Simulation summary

| formula | symmetry | functional | remark | magnetic moment [μ_B/atom] |
|---|---|---|---|---|
| orthorhombic ZrNI | Amm2 | r2SCAN+rVV10 | - | 0.00 |
| rhombohedral YbLu2Te4 | R-3m | r2SCAN+rVV10 | - | 0.00 |
| hexagonal NaYSn | P63/mmc | optB86b-vdW | - | 0.00 |
| monoclinic Li2ZrO3 | C2/c | HSE06 hybrid DFT | - | 0.00 |
| hexagonal Hf7Ti2P | P-6m2 | r2SCAN meta-GGA | - | 0.00 |
| Ge2MoCl7 | P3 | r2SCAN+D4 | - | 0.00 |
| tetragonal Cu2MgZrSe4 | I-42m | DFT (PBE) | - | 0.00 |
| orthorhombic AlTiSe3 | Pnma | r2SCAN meta-GGA | the magnetic order is undecided | 0.00 |
| hexagonal LuOs2Be3 | P6/mmm | r2SCAN meta-GGA | - | 0.00 |
| La3OsI3 | P21/m | r2SCAN+rVV10 | - | 0.00 |
| trigonal Ta2Nb5C3Te8 | P-3m1 | DFT (PBE) | - | 0.00 |
| MnV2O7 | Cmmm | r2SCAN+U | - | 0.00 |
| RbCr3O8 | C2/m | r2SCAN meta-GGA | - | 0.00 |
| monoclinic Mg3TeSeS | Cc | r2SCAN meta-GGA | - | 0.00 |
| CaSc2Si2 | I4/mmm | r2SCAN meta-GGA | - | 0.00 |
| AgInI4 | C2 | DFT (PBE) | - | 0.00 |
| trigonal KNaMg2H6 | P-31m | HSE06 hybrid DFT | - | 0.00 |
| tetragonal Mn2FeCo3Si2 | P-4m2 | r2SCAN+rVV10 | - | 1.12 |
| Li2TcCl6 | C2/m | r2SCAN meta-GGA | - | 0.00 |
| monoclinic CuNi(TeO3)2 | P21/m | r2SCAN meta-GGA | - | 0.00 |
| CsSc(SO4)2 | P-3m1 | HSE06 hybrid DFT | - | 0.00 |
| Yb2ScTaO6 | Fm-3m | r2SCAN meta-GGA | - | 0.00 |
| trigonal MnO2 | P-3m1 | DFT (PBE) | - | 0.00 |
| monoclinic CsTlSe | C2/m | DFT (PBE) | - | 0.00 |
| rhombohedral Li2Co3FeO8 | R-3m | r2SCAN meta-GGA | the magnetic order is undecided | 0.21 |
| trigonal KCrTe2 | P-3m1 | r2SCAN+rVV10 | the magnetic order is undecided | 0.00 |
| monoclinic NaLi5B2N4 | P2/c | r2SCAN meta-GGA | - | 0.00 |
| monoclinic Ta5Pt6Sn6 | Cm | DFT (PBE) | - | 0.00 |
| KMgP | P4/nmm | r2SCAN+rVV10 | - | 0.00 |
| tetragonal CsCrBrCl2 | P4/mbm | r2SCAN+U+rVV10 | - | 0.80 |
| ThNi2H2 | P6/mmm | r2SCAN meta-GGA | - | 0.00 |
| rhombohedral Ac2VTcO6 | R-3 | r2SCAN meta-GGA | - | 0.00 |